amorphous InGaZnO4 of low density (5.24 g/cm³), O atom (bonded to 1 In, 1 Ga and 1 Zn; to 1 In and 2 Ga without the defect; 2.10 Å from the defect) at an O vacancy holding one H (charge +1; as H on metal; the missing O was bonded to 1 Ga and 2 Zn; nearest metals Ga at 1.6 Å, Zn at 2.0 Å, Zn at 2.1 Å, Zn at 3.4 Å and Ga at 3.6 Å); LAK on r²SCAN geometries (remark: such values missed their lab check; a learned potential made the glass); quadrupole coupling C_Q of ¹⁷O: 3.94 MHz